First-principles data

* tetragonal Au1 H4 Na4 Pd1 (space group P4/mmm), wavelength: 633, thickness: 10: r2SCAN b* 13, CIELAB chroma C*ab 13, fraction of incident solar radiation absorbed by a flat surface 52 %, VLT of a 10 nm film 73 %, energy width of the hyperbolic regime 0.77 eV
* orthorhombic N3 Pa1 Ta1 (space group Cmcm), wavelength: 633, thickness: 10: r2SCAN b* -3, CIELAB chroma C*ab 3, fraction of incident solar radiation absorbed by a flat surface 60 %, T_vis (daylight, 10 nm thick film) 40 %, energy width of the hyperbolic regime 0.50 eV, ΔR between polarizations at 633 nm 6 points